Calculated properties

crystal & case & theory & remark & result \\
\hline
Al$_{0.25}$Ga$_{0.75}$N/Si$_3$N$_4$ heterostructure formed on the polar surfaces of Al$_{0.25}$Ga$_{0.75}$N & N vacancy (charge -1; 3.3 Å into the Al0.25Ga0.75N from the interface at the N face (000-1) of Al0.25Ga0.75N; nearest its centre are Ga at 1.8 Å, Ga at 1.9 Å and Ga at 1.9 Å) in a stack & PBEsol on HSE06 geometries & atoms' shifts narrowly missed their lab check; one small model of the interface & defect-induced N 1s BE shift without final-state effects (one atom 3.3 Å from the defect center, higher signed value of the 2 site types there) -0.16 eV; defect-induced initial-state Ga 2p core-level shift for one atom 3.3 Å from the defect center -0.35 eV \\
Ge(111), with one H on each top Ge atom & band of the antisymmetric Mo-O stretch of O bonded to Mo (one mode per cell) at the reacting site after the step Ge-H* + MoO2Cl2 → Ge-MoO2Cl* + HCl, 1.2 nm² cell & r²SCAN+rVV10 & the product may have lower forms & ⟨d⟩ of the stretching bonds 1.688 Å; bond-parallel Cartesian force constant k$_∥$ between the two bonded atoms 48.5 eV/Å² \\